Computed values

V_O in amorphous In-Ga-Zn-O (In:Ga:Zn = 1:3:6 at. ratio), averaged over samples by DFT-HSE06 (remark: a learned potential made the glass; not checked against measurements; the RPA puts such levels lower in energy) → energy of the conduction band minimum relative to the (+2/0) transition level, between each charge state's most favourable site 0.05 eV
one F atom replacing one O atom in amorphous In-Ga-Zn oxide (In:Ga:Zn atomic ratio 1:1:2), O site originally coordinated by two Ga at 1.86 and 1.88 Å and one Zn at 1.99 Å by HSE06 (relaxed in HSE06) (remark: a learned potential made the glass; not checked against measurements; one site in one model; the ion has left its site, so it's more like an interstitial near a neutral vacancy; includes a lasting rearrangement of the glass) → (+/-) CTL below the CBM -0.57 eV
self-trapped holes (a peroxide at charge +2) in amorphous Ga-Zn oxide (Ga:Zn = 5:1), on atoms within a few Å of an O site at the top of the valence band, originally bonded to Ga at 1.86 Å, Zn at 1.96 Å, Zn at 1.97 Å, Ga at 2.14 Å by DFT-r2SCAN (remark: a learned potential made the glass; not checked against measurements, and a related check on crystals missed; a single hole may be bound too weakly; one site in one model) → donor ionization energy (+/0) 2.06 eV, (+/0) CTL above the VBM 0.10 eV
one N atom replacing one O atom in amorphous In-Ga-Zn oxide (In:Ga:Zn atomic ratio 1:4:1), O site originally coordinated by two Ga at 1.82 and 1.83 Å and one Zn at 2.02 Å by DFT-r2SCAN (remark: a learned potential made the glass; not checked against measurements, and a related check on crystals missed; the RPA puts such levels lower in energy; one site in one model; includes a lasting rearrangement of the glass; in a larger cell the conduction band may take its electrons) → (+/-) CTL below the CBM 0.72 eV